crystal  symmetry  system  method  surface energy σ [J m⁻²]
ordered Ta0.875Nb0.125  I4/mmm  (100) slab, 9.3 Å film  DFT-PBEsol  2.56
TlRbCsSb  Imm2  (010) slab, 9.3 Å film  DFT-PBEsol  0.24
NbRbCl6  R-3m  (11-20) slab, 4.8 Å film  DFT-HSE06  0.02
CoPSe (cobalt phosphoselenide)  P213  (001) slab, 13.8 Å film  DFT-r2SCAN  1.14